Simulation summary

MgGa2Te4 (magnesium gallium telluride) (I-4, tetragonal) by HSEsol → computed minimum direct band gap 2.42 eV, ρ_calc 5.08 g/cc, decomposition energy (negative if stable) -9 meV per atom
MgAl2O(BO3)2 (R-3, rhombohedral) by HSE06 → computed minimum direct band gap 6.80 eV, ρ_calc 2.52 g/cc, decomposition energy (negative if stable) 21 meV per atom